DFT results

## monoclinic PdAu3Al (C2/m), (110) face, thickness t = 11.4 Å
GGA-PBEsol results
vacuum work function: 4.8 eV

## rhombohedral LiSnS2 (R-3m), (11-20) face, thickness t = 9.4 Å
r²SCAN results
vacuum work function: 4.6 eV

## orthorhombic FeB4 (Pnnm), (010) face, thickness t = 5.3 Å
DFT-LDA results
vacuum work function: 6.1 eV

## hexagonal La2AgSi3 (P-6m2), (11-20) face, thickness t = 6.3 Å
GGA-PBEsol results
vacuum work function: 3.8 eV

## monoclinic Rb3As2 (C2/c), (110) face, thickness t = 12.6 Å
GGA-PBEsol results
vacuum work function: 1.9 eV

## tetragonal Mg3PtAu2 (P4/mmm), (110) face, thickness t = 6.7 Å
GGA-PBEsol results
vacuum work function: 4.2 eV

## tetragonal La2PdGa (P4/mmm), (110) face, thickness t = 10.3 Å
HSE results
vacuum work function: 2.7 eV

## monoclinic TiTa2Nb6 (C2/m), (001) face, thickness t = 20.1 Å
r²SCAN results
vacuum work function: 3.9 eV

## Mo2AlC (R3m), (11-20) surface, 4.5 Å film
GGA-PBEsol results
vacuum work function: 4.0 eV

## rhombohedral La2PTe (R3m), (11-20) face, thickness t = 8.5 Å
HSE results
vacuum work function: 2.7 eV

## orthorhombic SrRh2B2 (Fddd), (010) face, thickness t = 9.3 Å
vdW-DF3-opt1 results
vacuum work function: 4.0 eV

## trigonal Ti2Ni3Si4 (P-3m1), (11-20) face, thickness t = 3.8 Å
HSE12s results
vacuum work function: 4.4 eV

## PtGeTe (Pca21), (010) surface, 12.6 Å film
GGA-PBEsol results
remark: doubtful
vacuum work function: 4.9 eV

## monoclinic Mo3IrPt2 (P2/m), (001) face, thickness t = 13.3 Å
r2SCAN+SOC results
vacuum work function: 5.1 eV

## orthorhombic IrGaGe2 (Cmcm), (110) face, thickness t = 3.6 Å
vdW-DF3-opt2 results
vacuum work function: 4.6 eV

## monoclinic HfZrS2Te2 (Cm), sheet, 2 ML
rVV10 results
vacuum work function: 5.1 eV

## hexagonal AlTiSiN (P6_3mc), (10-10) face, thickness t = 7.4 Å
r²SCAN results
remark: doubtful: a label or description may not fit the structure that was computed
vacuum work function: 3.8 eV

## orthorhombic Ba2AuCu (Amm2), (010) face, thickness t = 11.3 Å
HSE results
vacuum work function: 2.8 eV

## cubic Nb2VMo (Fm-3m), (110) face, thickness t = 11.2 Å
GAM results
vacuum work function: 4.4 eV

## orthorhombic La2PdCu (Amm2), (010) face, thickness t = 5.9 Å
vdW-DF2 results
vacuum work function: 3.6 eV

## tetragonal ScSbTe (I4/mmm), (100) face, thickness t = 6.2 Å
r²SCAN results
vacuum work function: 4.8 eV

## tetragonal Ni5Zn2As (I4/mmm), (100) face, thickness t = 5.4 Å
r²SCAN results
vacuum work function: 4.7 eV

## tetragonal ZrRhCuSi2 (I-4m2), (100) face, thickness t = 5.6 Å
HISS results
vacuum work function: 4.5 eV

## rhombohedral Ti3CrN4 (R-3m), (11-20) face, thickness t = 7.4 Å
HSE results
remark: doubtful
vacuum work function: 3.3 eV

## RuPt2 (I4/mmm), (001) surface, 11.7 Å film
HSE results
vacuum work function: 5.4 eV

## TiMoSi4 (C2/m), (001) surface, 14.1 Å film
HSE03 results
vacuum work function: 4.3 eV

## orthorhombic TiNi5 (Cmmm), (010) face, thickness t = 15.8 Å
GGA-PBEsol results
vacuum work function: 4.7 eV

## orthorhombic Hf3Zr6N (Cmc2_1), (010) face, thickness t = 8.4 Å
r2SCAN+SOC results
vacuum work function: 3.5 eV

## rhombohedral SrZn3 (R-3m), (11-20) face, thickness t = 4.3 Å
r²SCAN results
vacuum work function: 3.4 eV

## cubic Ca6Mg2O (Fm-3m), (111) face, thickness t = 17.5 Å
HISS results
vacuum work function: 3.4 eV

## orthorhombic SrPd2Sb (Pnma), (100) face, thickness t = 3.9 Å
HISS+SOC results
vacuum work function: 3.4 eV

## monoclinic AgP2VS6 (P2/c), sheet, 2 ML
optB88-vdW results
remark: not the ground state
vacuum work function: 5.6 eV